First-principles data

crystal; symmetry; case; theory; remark; result
wurtzite gallium mononitride; P63mc; Fe in an interstitial position (Fe_i), q = +2, S = 4/2, without phonon–carrier scattering, n_def = 1×10²⁰ cm⁻³; PBEsol (partly with r2SCAN force constants) + T-matrix and Boltzmann transport; "the same calculation in r2SCAN missed its lab check on dopants that give free carriers; the defect's scattering is probably a little low; leaves out scattering by the defect's spin or reorientation"; "average phonon-defect scattering rate at 1 THz 0.17 ns⁻¹; average phonon-defect scattering rate at 1.5 THz 1.1 ns⁻¹; average phonon-defect scattering rate at 2 THz 4.7 ns⁻¹; average phonon-defect scattering rate at 3 THz 95 ns⁻¹; average phonon-defect scattering rate at 4 THz 150 ns⁻¹; average phonon-defect scattering rate at 6 THz 110 ns⁻¹"
HfO2(-111) (monoclinic, hydroxylated, 2.3 terminal OH nm⁻² + 2.3 bridging OH nm⁻²); -; "O atom (in C6H14O2Ti; bonded to C and Ti) of the adsorbed product of the step O-H* + O-Ti(OiPr)3* → (O)2Ti(OiPr)2* + iPrOH (earlier: Ti(OiPr)4 binds at O-H and loses OiPr as iPrOH), surface coverage 0.76 nm⁻²"; PBEsol ΔSCF on r2SCAN+rVV10 geometries; "its lab check passed, but had no case like this; the product may have lower forms"; "BE(O 1s) relative to E_vac of the surface prior to adsorption (single-line experimental calibration) 536.31 eV; ΔEB(O 1s) relative to the substrate line 0.97 eV"
GaSb (gallium(III) antimonide); F-43m; Si_Sb at the Sb core of the 30° Shockley partial dislocation, Burgers vector 1/6⟨112⟩, line along ⟨110⟩, glide plane (111), core structure: glide set, with its core atoms paired along the line, one defect per 17.3 Å of line; r²SCAN; "this method missed its lab check in Si; includes the potential of a charged line, which depends on the cell"; "segregation energy to the dislocation with EF at VBM + 0.09 eV, sign chosen so that positive means attraction 0.22 eV; segregation energy to the dislocation with EF at VBM + 0.36 eV, sign chosen so that positive means attraction 0.22 eV"
c-indium sesquioxide; -; Ti–Mg complex (Ti_In–Mg_In), charge +1, spin 1/2, on the In site with 6 O at a mean 2.18 Å and the In site with 6 O at a mean 2.19 Å, about C1 symmetry, nucleus: Ti with 6 O at 1.93 to 2.06 Å, part of the defect, 1.93 Å from the atom with the most spin; DD-PBE0 on HSE06 geometries; "transition-metal guests' couplings missed their lab check; a lower, rearranged state exists; much of the isotropic part may be the PAW potential's error; the orbital term is left out, and may be large"; isotropic part of the ⁴⁷Ti hyperfine tensor 5.82 MHz
NH2NH adsorbate on the Rh(111) slab with a pre-existing adlayer of 1.3 Cp rings/nm²; -; slab cell with a surface area of 1.57 nm²; RPBE//rev-vdW-DF2; the same calculation in rev-vdW-DF2 missed its lab check on clean surfaces; E_f (vs. NH3(g), H2(g)) 1.77 eV
La-substituted m-phase ZrO2 (P21/c) with a La cation fraction of 12.5% and a compensating O-vacancy fraction of 3.12%; -; epitaxially strained to the (001) plane of the polar phase at 0% biaxial strain, in its own lowest-energy orientation, single Zr28La4O62 SQS; r²SCAN; "not checked against measurements; the polar phase is strongly distorted"; film energy relative to the polar orthorhombic phase (Pca2_1) film -2.9 meV per formula unit
amorphous Ga-Zn oxide (Ga:Zn = 5:1); -; "O atom (bonded to 3 Ga; 3.65 Å from the defect) at an O vacancy holding one H (charge -1; as H on metal; the missing O was bonded to 3 Ga; nearest metals Ga at 1.6 Å, Ga at 1.7 Å, Ga at 2.2 Å, Ga at 3.2 Å and Ga at 3.3 Å)"; HSE06 on r2SCAN geometries; "such values missed their lab check; a learned potential made the glass; metals trap two of the electrons"; NQCC C_Q for ¹⁷O 6.04 MHz
the reaction C2H5* → CH3CH* + H* on Hf/N-terminated HfN(100); -; -; harmonic transition-state theory on rev-vdW-DF2; this method missed its lab check on barriers; "base-10 logarithm of the forward reaction rate constant in s⁻¹ at 200 °C -1.2; base-10 logarithm of the forward reaction rate constant in s⁻¹ at 300 °C 1.3; base-10 logarithm of the forward reaction rate constant in s⁻¹ at 400 °C 3.0; log10 of the reverse rate constant in s⁻¹ at 300 °C, per site at unit coverages 7.6"
WCl6(g) + 3 H2O(g) → W(s) + 3/2 O2(g) + 6 HCl(g); -; -; r2SCAN+rVV10//rev-vdW-DF2; this method missed its lab check, putting depositions too far uphill; "ZPE-uncorrected reaction energy (electronic energies only) 8.60 eV; thermodynamic driving force as ΔG of reaction at 200 °C, each gas at 1 bar 5.72 eV; thermodynamic driving force as ΔG of reaction at 300 °C, each gas at 1 bar 5.24 eV; thermodynamic driving force as ΔG of reaction at 400 °C, each gas at 1 bar 4.75 eV"
amorphous Ga2O3; -; O atom (bonded to 3 Ga at 1.82 to 1.97 Å), pristine, quenched model 8; LAK on r2SCAN geometries; "such values missed their lab check; a learned potential made the glass"; NQCC C_Q for ¹⁷O 5.25 MHz
initially bare 4H-SiC(11-20) after adsorption of 18.6 F per nm²; -; removal of one surface atom as CF4(g), 1.07 nm² slab cell; r2SCAN+rVV10; "not checked against measurements; a rebuilt layer, which a real surface needn't reach; an upper bound"; minimum removal energy over the sites sampled, any ligands coming from the surface 6.84 eV
the reaction Ti(N(CH3)2)3(Cp)* → Ti(N(CH3)2)2(Cp)* + N(CH3)2* on Si-terminated C54-TiSi2(111) precovered with 17.6 Ti per nm²; -; 1.82 nm² cell; r2SCAN+rVV10//rev-vdW-DF2; "the same calculation in rev-vdW-DF2 missed its lab check on clean surfaces' barriers; the program warned about an electronic state; an adsorbed state may be short-lived; the surface itself rearranges"; reaction barrier measured from the adsorbed reactant 0.64 eV
the reaction SiH4* → SiH3* + H* on Si-terminated Mo3Si(110) precovered with 8.9 Si per nm²; -; 1.35 nm² cell; harmonic transition-state theory on RPBE//rev-vdW-DF2; the reactant is unbound in this method, so this means little; "base-10 logarithm of the forward reaction rate constant in s⁻¹ at 200 °C 6.4; base-10 logarithm of the forward reaction rate constant in s⁻¹ at 300 °C 7.2; base-10 logarithm of the forward reaction rate constant in s⁻¹ at 400 °C 7.7"
non-crystalline In-Ga oxide of metal composition In:Ga = 3:1; -; "O atom (bonded to 4 In; 2.77 Å from the defect) (the lower in coupling of 2 such) at an O vacancy holding two H (charge +2; as one H on metal and a hydroxyl; the missing O was bonded to 3 In and 1 Ga; nearest metals In at 2.1 Å, Ga at 2.2 Å, In at 2.2 Å, In at 2.5 Å and In at 3.4 Å)"; LAK on r2SCAN geometries; "such values missed their lab check; a learned potential made the glass"; NQCC C_Q for ¹⁷O -1.56 MHz
amorphous Ga-Zn oxide (Ga:Zn = 1:1); -; "O atom (bonded to 2 Ga and 2 Zn; 3.68 Å from the defect) at interstitial H (charge -1; as a hydroxyl; nearest metals Ga at 2.4 Å, Zn at 2.5 Å, Zn at 2.5 Å, Ga at 2.8 Å and Ga at 3.0 Å)"; HSE06 on r2SCAN geometries; "such values missed their lab check; a learned potential made the glass; metals trap two of the electrons; the sign means little, as η is near 1"; NQCC C_Q for ¹⁷O -3.69 MHz
TaC; Fm-3m; free-standing 0.22 nm thick (100) film, 1 atomic layer; r²SCAN; magnetic here, unlike the bulk, perhaps spuriously; DOS at EF 0.361 states/(eV atom)
non-crystalline In-Zn oxide of metal composition In:Zn = 1:5; -; "O atom (bonded to 4 Zn; 2.82 Å from the defect) at an O vacancy holding two H (charge +2; as one H on metal and a hydroxyl; the missing O was bonded to 4 Zn; nearest metals Zn at 1.7 Å, Zn at 2.0 Å, Zn at 2.2 Å, Zn at 2.6 Å and In at 3.1 Å)"; r²SCAN; "not checked against measurements; a learned potential made the glass; includes a lasting rearrangement of the glass; without the cell's charged background, about 0.2 eV higher per unit of positive charge; with the core hole its sign may differ"; "initial-state ΔBE(O 1s) vs. the O mean in the defect-free film 0.24 eV; change in the atom's initial-state O 1s binding energy on introducing the defect 0.06 eV"
ordered Hf0.5Zr0.5O2; Pc; N–Mg complex (N_O–Mg_Hf), polar orthorhombic phase, Hf and Zr in alternate (001) planes, charge +2, spin 1/2, on the O site with 2 Hf and 1 Zr at a mean 2.11 Å, about C1 symmetry, nucleus: Zr with 7 O at 2.09 to 2.29 Å, 3.02 Å from the atom with the most spin; DD-PBE0 on HSE06 geometries; -; "quadrupole interaction constant eQV_zz/h for zirconium-91 -32.6 MHz; spin-up minus spin-down electron count in the atom's Voronoi cell 0.011 electrons"
magnesium aluminium oxide spinel; Fd-3m; substitutional Nb on the Al site (Nb_Al); G0W0 from r2SCAN + r2SCAN relaxation energies; "less sure for a partly filled d or f shell; the host's gap may be too narrow; not converged with the cell's size; not checked against measurements"; ε(+2/+1) − Ev 4.00 eV
near-interface Si dangling bond backed by three C, SiO2 on 4H-SiC(1-100); -; 0.2 Å into the 4H-SiC from interface 1, total charge 0, reaction: Si• + HF → Si-F + H; LC-ωPBE + transition-state theory with a kT/h prefactor; "one path at one site in one model; the released atom ends up bonded, not free; a higher saddle may be missing; the products have a lower arrangement; not checked against measurements"; "log10(k_rev/s⁻¹) with zero-point energy correction at 125 °C 2.7; log10(k_rev/s⁻¹) with zero-point energy correction at 400 °C 7.1"
hexagonal lanthanum(III) oxide; -; O–Hf complex (O_i–Hf_La), charge +1, on the O site with 6 La at 2.73 Å, atom: O with 1 O at 1.47 Å, 1 Hf at 2.24 Å and 3 La at 2.50 to 3.11 Å, part of the defect; HSE06 ΔSCF on r2SCAN geometries; such values missed their lab check; O 1s BE shift referenced to the mean over O sites in the pristine host 3.12 eV
β-Si3N4(0001) with surface group densities of 6.0 nm⁻² for OH and 6.0 nm⁻² for NH; -; etch step (*N)2(*NH)Si(OH) + HF(g) + NH3(g) → (*N)2(*NH)SiF + H2O(g) + NH3(g) (HF replacing OH, with NH3 as the proton's relay), A_cell = 1.50 nm²; r2SCAN+rVV10; "not checked against measurements; the surface is metastable, as it has a lower form"; "reaction energy ΔEr (free reactants → free products) -0.33 eV; reaction energy ΔEr (free reactants to adsorbed products, desorption excluded) -1.45 eV; E(both gaseous products desorbed) − E(both adsorbed) 1.13 eV"
Ti2N; P42/mnm; anti-rutile-type structure, in tension along [100], other stresses relaxed; r²SCAN; -; "σ_true at 15% tensile strain 24.7 GPa; σ_true at 17.5% tensile strain 26.8 GPa; σ_true at 20% tensile strain 28.2 GPa; σ_true at 22.5% tensile strain 29.1 GPa; σ_true at 25% tensile strain 29.8 GPa; σ_true at 27.5% tensile strain 30.0 GPa"
boron interstitial embedded in the layer of an unsupported 1T-HfS2 monolayer; -; -; HSE; such sites, shapes and spins missed their lab check; "spin magnetic moment per supercell, charge state +2 1 μB; minimum B–S distance for defect charge +2 1.85 Å; q_Bader(B), charge state +2 1.11 e; spin magnetic moment per supercell, charge state +1 0.0 μB; minimum B–S distance for defect charge +1 1.89 Å; q_Bader(B), charge state +1 0.68 e"
(NH2 + H)/AlN(10-10) at full coverage (one NH2 atop each surface Al, one H atop each surface N); -; "band of the rock of CH3 bonded to N (mixed with the rock of CH3 bonded to C; the lower in wavenumber of 2 such; 4 modes per cell) at the reacting site after the step N-H* + Hf(NEtMe)4 → N-Hf(NEtMe)3* + HNEtMe, 0.9 nm² per periodic cell"; GGA-PBEsol; "not checked against measurements; the product may have lower forms; rough, from few k-points"; IR intensity per cell summed over both in-plane directions 22 km/mol
protolytic elimination of CH3CHCH2 from Pt(CH2CHCH2)2 + CH3CH2OH to form Pt(CH2CHCH2)(CH3CH2O) in the gas phase; -; -; ωB97M-V//ωB97X-D3(BJ); "this method missed its lab check on activation energies; the saddle lies below the separated products"; enthalpy barrier at 298 K with respect to the free reactants on the singlet potential energy surface 59.2 kJ mol⁻¹
*AlClI2 → *AlI2 + *Cl on NiAl(100) (Al-terminated); -; -; harmonic transition-state theory on r2SCAN+rVV10//rev-vdW-DF2; the same calculation in rev-vdW-DF2 missed its lab check on barriers; "base-10 logarithm of the forward reaction rate constant in s⁻¹ at 200 °C 7.7; base-10 logarithm of the forward reaction rate constant in s⁻¹ at 300 °C 8.6; base-10 logarithm of the forward reaction rate constant in s⁻¹ at 400 °C 9.3; base-10 logarithm of the reactive sticking coefficient at 300 °C 0.0"
wet-etch step in which aqueous OH⁻ with N(CH3)4⁺ cleaves the Ge-Ge bond of GeH2(OH)-GeH3 (cluster model of Ge); -; 3 additional explicit water molecules, 1 M preassociated etchant, associative pathway; LC-ωPBE-D3(BJ)/SMD//B3LYP-D4; this method missed its lab check; ΔG(separated reactants → product complex) at 25 °C 9.3 kJ mol⁻¹
an O vacancy near the interface of SiO2 on relaxed Si0.5Ge0.5(001); -; 0.0 Å into the amorphous SiO2 from interface 1; HISS; "one site in one model; one charge is only metastable; the same calculation in HSE06 missed its lab check"; "thermodynamic charge-state transition energy (0/-1) from the valence band top of Si0.5Ge0.5 3.79 eV; thermodynamic charge-state transition energy (0/-2) from the valence band top of Si0.5Ge0.5 2.68 eV; thermodynamic charge-state transition energy (-1/-2) from the valence band top of Si0.5Ge0.5 1.56 eV"
BN (boron nitride); F-43m; diffusion of B-site Zn via B vacancies, path: the lowest for long-range travel, charge -4; r²SCAN; "the pair may not be bound; not checked against measurements"; "migration barrier 3.25 eV; ΔVm (> 0 if the migration barrier rises under compression) 0.7 Å3; rate of change of the diffusion barrier with equibiaxial tensile strain in the (001) plane, lowest value over orientations -145 meV/%; rate of change of the diffusion barrier with equibiaxial tensile strain in the (001) plane, highest value over orientations 149 meV/%; min. dE_m/dε over orientations (uniaxial stress ∥ [110], tensile ε > 0) -100 meV/%; (∂Em/∂ε)_max over orientations, uniaxial stress along [110], tension positive 80 meV/%"
initially bare α-quartz SiO2(0001), closed by siloxane bridges, after replacing 1.4 O per nm² by S; -; 1.44 nm² cell; r2SCAN+rVV10; -; "highest occupied state of the slab's upper half relative to the vacuum level -7.49 eV; LUMO level of the upper half of the slab relative to vacuum -1.45 eV"
pristine Ge(001)(2×1); -; band of the wag of AsH2 bonded to Ge (one mode per cell) at the reacting site after the step AsH3(g) → AsH2* + H* (at the two atoms of one dimer (bare Ge and bare Ge)), 2.6 nm² per periodic cell; r2SCAN+rVV10; the product may have lower forms; "vibrational frequency in the harmonic approximation 586 cm⁻¹; harmonic frequency with H replaced by D 422 cm⁻¹"